DFT results

We ran HSE06 on the Ga_Al defect near the Al$_2$O$_3$-on-GaN(0001) interface (depth 3.1 Å in a-Al$_2$O$_3$ from interface 2 with the N face (000$\bar{1}$) of GaN, site with 4 O neighbours) (remark: one site in one model; shallow levels aren't counted) and found that its lowest-energy charge state over the entire GaN bandgap is 0.00 e. When a near-interface interstitial H atom in the Al$_2$SiO$_5$-on-GaN(0001) stack (Al$_2$SiO$_5$ on N-face GaN(000$\bar{1}$), interface 2, 0.3 Å deep in the GaN, 1 N neighbours for q = +1, 1 Si for q = -1) is calculated with r2SCAN (remark: one site in one model; shallow levels aren't counted), the lowest-energy charge state over the entire GaN bandgap is 1 e. When a near-interface interstitial O atom in the SiO$_2$-on-GaN(1$\bar{1}$00) stack (0.5 Å into the amorphous SiO2 from interface 1, bonded to 2 Si at charge 0) is calculated with HISS (remark: one site in one model; shallow levels aren't counted; the defect moves or rebonds away from this site), the lowest-energy charge state over the entire GaN bandgap is 0.00 e.